Calculated properties

According to a mean-field microkinetic model on optB88-vdW//rev-vdW-DF2 (worse than guessing on published processes), thermal ALD of Ru on Ru(10-11) from Ru(acac)3, then NH3 (doses: 10 Pa for 2 s then 100 Pa for 10 s, with 5 s purges, acac: acetylacetonate) (remark: this model missed its lab check; the precursor already loosens a ligand as it lands; the model has no sink for the precursor's carbon, so any that stays limits growth) has a T_low of the atomic layer deposition window, scanned from 50 to 400 °C of 400 °C.